Calculated properties

Task: estimate the r2SCAN meta-GGA result for hexagonal ZnO [P63mc] (remark: signs depend on the cell's orientation).
Answer: e15 component of the piezoelectric stress tensor -0.50 C/m2, e31 component of the piezoelectric stress tensor -0.53 C/m2 and e33 component of the piezoelectric stress tensor 1.06 C/m2

Task: estimate the r2SCAN meta-GGA result for trigonal ordered Mg0.5Zn0.5O [P3m1].
Answer: maximum thickness-shear electromechanical coupling coefficient k² 54.5 %, largest thin-film piezoelectric coefficient e31,f 2.77 C/m2 and highest figure of merit for piezoelectric energy harvesting 49.9 GPa